DFT results

| Compound | Case | Functional | Remark | dTS(Mo–O), reacting atoms [Å] | dTS(Cl–Si), reacting atoms [Å] | dTS(Mo–Cl), reacting atoms [Å] | dTS(O–Si), reacting atoms [Å] |
|---|---|---|---|---|---|---|---|
| amorphous SiO2 with 4.1 OH per nm² | reaction [C7H5O2]* + MoCl5 → Cl* + [C7H5O2]MoCl4 at a full inhibitor layer of benzoic acid (bound by PhCOOH + OH* → C7H5O2* + H2O; 3.4 per nm²), less one molecule per cell,, 1.45 nm² cell | r2SCAN+rVV10 | one patch of a glass that a learned potential made; the slab has a lower form | 2.12 | 2.38 | 2.44 | 1.85 |